DFT results

[LDA] NaNbO3 (Pna21): density = 4.791 g/cm³, mean distance to the nearest neighbour = 2.001 Å, lattice constant a = 5.466 Å, lattice constant b = 5.380 Å, lattice constant c = 7.728 Å, shortest distance from Nb to another atom = 1.895 Å [experimental value: NaNbO3 (natroniobite): density 4.4 g/cm³ (natural mineral, specific gravity)]
[PBEsol] cubic argentous oxide, +1.6% biaxial strain in the (110) plane: density = 7.411 g/cm³, mean distance to the nearest neighbour = 2.037 Å, shortest distance from Ag to its first shell of neighbours = 2.036 Å, longest distance from Ag to its first shell of neighbours = 2.038 Å, strain normal to the (110) plane = -3.319 % [experimental value: unstrained Ag2O (cubic, Pn-3m): density 7.14 g/cm³ (289.65 K)]